DFT results

## CdGeO3 ilmenite (space group R-3)
DFT-HSE06 results
calculated Eg (direct): 3.52 eV
calculated energy gap including spin-orbit interaction: 3.36 eV

## Al₃Fe (space group Cmcm)
DFT-r2SCAN results
N_3d(EF) of Fe in states/(eV·Fe atom): 0.39
N_3p(EF) of Al in states/(eV·Al atom): 0.12

## EuOHAt (space group Pnma)
DFT-r2SCAN results
b-axis electron effective mass: 0.21 mₑ
a-axis electron effective mass: 0.27 mₑ
effective mass of electrons along the crystallographic c axis: 0.29 mₑ

## BaCoF4 (space group Cc)
GW (G0W0 from r2SCAN) results
calculated Eg (direct): 5.80 eV
calculated energy gap including spin-orbit interaction: 5.79 eV
Z factor at the valence band edge: 0.73
quasiparticle renormalization factor Z at the CBM: 0.72